Task: estimate the DFT (r2SCAN) result for the (10-1) surface of alpha-SnF2 [C2/c] (ending in F over Sn).
Answer: surface energy γ 0.26 J/m^2

Q: What does DFT (r2SCAN) give for the (001) surface of double perovskite strontium copper tellurate (terminated by a half-occupied layer of Sr, with O beneath)?
A: The surface energy γ is 1.25 J/m^2.

Task: estimate the DFT (r2SCAN) result for a (010)-oriented surface of koutekite (Cu<sub>5</sub>As<sub>2</sub>) (terminated by a half layer of Cu, with Cu and As beneath).
Answer: surface energy γ 0.74 J/m^2

Task: estimate the DFT (r2SCAN) result for the (010) surface of Y3Ir2Ge3 [Cmcm] (ending in 2 Y over 2 Ge).
Answer: surface energy γ 1.03 J/m^2

Q: What does DFT (r2SCAN) give for the Ca<sub>2</sub>NF(210) surface [Fd-3m] (Ca-terminated, with Ca<sub>2</sub>N<sub>2</sub>F<sub>2</sub> beneath)?
A: The surface energy γ is 1.22 J/m^2.

Task: estimate the DFT (r2SCAN) result for the (10-10) surface of Hf5Ge3 [P63/mcm] (ending in Ge over Hf).
Answer: surface energy γ 1.90 J/m^2

Q: What does DFT (r2SCAN) give for the Na<sub>2</sub>SrMg(PO<sub>4</sub>)<sub>2</sub>(110) surface [C2/c] (terminated by O (out of NaPO<sub>2</sub>), with O, NaPO, NaPO (out of NaPO<sub>2</sub>) and O beneath)?
A: The surface energy γ is 1.07 J/m^2.

Task: estimate the DFT (r2SCAN) result for the (101) surface of CeAg2Ge2 [I4/mmm] (ending in half a plane of Ce over Ag).
Answer: surface energy γ 1.15 J/m^2

Q: What does DFT (r2SCAN) give for the MnPdSi(20-21) surface [P-62m] (terminated by a half layer of Pd, with MnSi, pattern: 2 of 2 that end so beneath)?
A: The surface energy γ is 1.46 J/m^2.

Q: What does DFT (r2SCAN) give for the β-ZrSi(010) surface (Zr-terminated, with Si beneath)?
A: The surface energy γ is 2.13 J/m^2.

Task: estimate the DFT (r2SCAN) result for the (010) surface of TbMoO4F [P21/c] (ending in O over O).
Answer: surface energy γ 0.50 J/m^2

Task: estimate the r²SCAN+rVV10 result for the YAg<sub>3</sub>Te<sub>3</sub>(2-1-16) surface [R-3] (Ag<sub>2</sub>Te<sub>2</sub>-terminated, with AgTe beneath).
Answer: surface energy γ 0.45 J/m^2

Q: What does DFT (r2SCAN) give for the Np<sub>2</sub>Se<sub>5</sub>(100) surface [P4<sub>2</sub>/nmc] (Se-terminated, with Np<sub>2</sub>Se<sub>3</sub> beneath)?
A: The surface energy γ is 0.58 J/m^2.

Task: estimate the DFT (r2SCAN) result for the cubic antiperovskite Mg<sub>3</sub>SbN(110) surface (terminated by a half layer of Mg, with MgSbN beneath).
Answer: surface energy γ 1.08 J/m^2

Q: What does DFT (r2SCAN) give for the α-BaCu<sub>2</sub>S<sub>2</sub>(100) surface (Ba-terminated, with S beneath)?
A: The surface energy γ is 0.69 J/m^2.

Q: What does r²SCAN+rVV10 give for the BaAuScTe<sub>3</sub>(10-1) surface [P2<sub>1</sub>/m] (Ba-terminated, with Te beneath)?
A: The surface energy γ is 0.59 J/m^2.